| Crystal | Space group | Theory | Density of states within about 0.4 eV of the Fermi level [states/eV per atom] |
|---|---|---|---|
| Ca3YNi8 | Cm | r²SCAN+rVV10 | 0.793 |